When Ta2CoSi2 [P4/mbm] is calculated with GGA-PBEsol, the C33 is 283.6 GPa, the C44 is 124.1 GPa, the Poisson's ratio (Voigt–Reuss–Hill average) is 0.297, the polycrystalline longitudinal elastic wave velocity v_l is 5.696 km/s, the aggregate shear-wave velocity V_S is 3.062 km/s and the θ_D from elastic constants is 422.5 K.
We ran MN12-L on NiAs-type MgTe [P63/mmc] (+2% uniaxial strain along [11-20], other dimensions held) and found that its average electron effective mass is 0.33 m0.